DFT results

| Formula | Space group | Theory | Result |
|---|---|---|---|
| cobalt tungsten germanide Co₂WGe₃ | P4̄m2, tetragonal | r²SCAN | K0 179 GPa |
| yttrium tantalum bismuth oxide YTaBi₂O₈ | Imm2, orthorhombic | SevenNet-0 (machine-learned potential) | modulus of rigidity (Hill average) 51.92 GPa; Hill Young's modulus EH 136.9 GPa; maximum zone-centre vibrational frequency of the computational cell 719.1 cm-1; ν_VRH 0.319; aggregate compressional wave velocity VP 5.046 km/s; vt (polycrystal) 2.604 km/s |